W (Pm-3n), (100) surface; the study of adsorption in BEEF-vdW (on RPBE's structures); standard deviation σ_BEEF of the binding energy of adsorbed CO: 0.19 eV
TiPt₂ (Immm), (110)-oriented surface; the study of adsorption in BEEF-vdW (on RPBE's structures); standard deviation σ_BEEF of the binding energy of adsorbed CO: 0.13 eV